Computed values

low-density amorphous InGaZnO₄ (4.75 g/cm³), Ga atom (neighbours O at 1.84, 1.86 and 1.87 Å; H at 1.57 Å; nearest metal Zn at 3.14 Å; 1.57 Å from the defect) at an O vacancy holding one H (charge -1; as H on metal; the missing O was bonded to 2 In, 1 Ga and 1 Zn; nearest metals Zn at 2.1 Å, Ga at 2.2 Å, In at 2.6 Å, Ga at 3.2 Å and In at 3.2 Å) by DFT (r2SCAN) (remark: such values missed their lab check; a learned potential made the glass; it may ionize in a larger cell; metals trap two of the electrons, and in HSE06 such forms are almost never as stable as charge +1; includes a lasting rearrangement of the glass) -> quadrupole coupling C_Q of ⁷¹Ga -15.6 MHz, field-gradient asymmetry η 0.62